Computed values

formula & system & theory & remark & defect level (+2/+1) measured from the valence band edge of monoclinic HfO2 [eV] & defect level (+1/0) measured from the valence band edge of monoclinic HfO2 [eV] \\
\hline
O vacancy with added H and F near the interface of monoclinic HfO2(001) on amorphous SiO2 & m-HfO2 side of interface 1, defect-interface separation 0.7 Å & HISS & one site in one model; a metastable level in HSE06; the same calculation in HSE06 missed its lab check & 5.86 & 2.77 \\